| formula | symmetry | functional | V/N [Å³/atom] |
|---|---|---|---|
| Ca4CdF10 | R-3m | r²SCAN | 13.3 |
| Ba3Ge2Bi3 | C2/m | r2SCAN+rVV10 | 35.1 |
| trigonal Cs3BrCl2 | P-3m1, No. 164 | r2SCAN+rVV10 | 43.3 |
| tetragonal ZrTi2Cu intermetallic | P4/mmm, No. 123 | r²SCAN | 17.2 |
| orthorhombic RhCu5Au6 intermetallic | Immm, No. 71 | r²SCAN | 14.7 |
| orthorhombic LiSCN | Pnma, No. 62 | r²SCAN | 15.1 |
| orthorhombic Sc3IrGa5 intermetallic | Amm2, No. 38 | r²SCAN | 17.4 |
| monoclinic Ta3Mo5 intermetallic | P2/m, No. 10 | r²SCAN | 16.4 |
| tetragonal PH4I | P4/nmm, No. 129 | r2SCAN+rVV10 | 15.1 |
| Ba4Pb2Zn4B14O31 | P1 | r²SCAN | 12.4 |
| rhombohedral lanthanum manganese sulfide (LaMn4S8) | R-3m, No. 166 | r²SCAN | 22.4 |
| monoclinic ytterbium tantalum fluoride (YbTaF7) | P21/m, No. 11 | r²SCAN | 12.1 |